Computed values

Crystal & Space group & System & Functional & Remark & Result \\
\hline
δ-HfN & - & [001], [110] shear strain component = +1.8% & r²SCAN & - & minimum optical phonon frequency ω$_{min}$ at the Γ point (imaginary modes negative) 491.6 cm⁻¹ \\
ScTiS & P4/nmm, tetragonal & - & SevenNet-0 (machine-learned potential) & - & formation energy per atom -1.27 eV atom⁻¹ \\
V$_{3}$Ni$_{2}$ & I4/mmm, tetragonal & -1% [001] uniaxial strain & BLYP & - & mean atomic volume 12.7 Å3/atom \\
V$_{2}$WRh & P4/mmm, tetragonal & keeping the Ti$_{2}$WRh lattice & r²SCAN & - & average nearest-neighbor distance 2.691 Å; average distance from the V site to its 8 nearest neighbors 2.707 Å \\
vacancy-ordered double perovskite Cs$_{2}$TeI$_{6}$ & - & - & r2SCAN+D3(BJ)-ATM & - & formation energy per atom -1.20 eV atom⁻¹ \\
Zr$_{4}$VWN$_{6}$ & C2/m, monoclinic & - & HSE & not the ground state; doubtful: the cell and its end members may not have kept one structure & formation energy referenced to the Immm phases of Zr$_{2}$VN$_{3}$ and Zr$_{2}$WN$_{3}$ -30.69 meV per atom \\
MgYSiGe$_{2}$ & P3m1, trigonal & - & WC & - & theoretical bandgap energy 0.00 eV \\
wurtzite CdO & P6$_{3}$mc, hexagonal & Cmc21 symmetry before relaxation & TPSS & - & total energy per atom referenced to the wurtzite (B4) structure 0.000 meV per atom \\
WOBr$_{2}$I$_{2}$ & C2/m, monoclinic & - & vdW-DF-cx & - & incompressibility 28 GPa \\
CoPdNi$_{4}$ & Cmmm, orthorhombic & under biaxial strain of +2.25% in the (001) plane & HISS & doubtful: the cell isn't fully relaxed & electronic density of states near the Fermi level (within about 0.2 eV) 0.293 states/eV per atom; spin polarization near the Fermi level -30.02 %; largest on-site spin moment 2.166 μB; strain energy 47.56 meV per atom; avg. in-plane stress (+ = tension) 2.835 GPa \\
Ti$_{2}$NbSi$_{2}$ & P4/mbm, tetragonal & -1.5% [110] uniaxial strain & GGA-PBEsol & - & electronic density of states near the Fermi level (within about 0.2 eV) 0.466 states/eV per atom; strain energy 3.149 meV per atom; applied uniaxial stress (σ > 0 for tension) -4.411 GPa \\
SrIn$_{2}$P$_{2}$ & R-3m, rhombohedral & - & PBEsol+D3(BJ) & without LO-TO splitting & ω$_{max}$(Γ) 284 cm⁻¹ \\
cubic CaZrF$_{6}$ & Fm-3m, cubic & under biaxial strain of +1.6% in the (001) plane & r²SCAN & - & minimum optical phonon frequency ω$_{min}$ at the Γ point (imaginary modes negative) 45.97 cm⁻¹; mean electronic dielectric constant ε$_{∞}$ 1.880; zero-frequency electronic refractive index (directional average) 1.371; linear birefringence (e-ray index minus o-ray index) 0.000 \\
Mn$_{2}$FeSi & F-43m, cubic & - & r²SCAN & not the ground state & formation energy per atom -0.10 eV atom⁻¹ \\
MoCo$_{3}$ & I4/mmm, tetragonal & keeping the MoPt$_{3}$ lattice & LDA+SOC & - & net spin moment 0.60 μB per atom \\
CaVZnF$_{6}$ & P312, trigonal & (0001) plane strained biaxially by +3.6%, remaining dimensions unchanged & HSE & - & theoretical bandgap energy 2.79 eV \\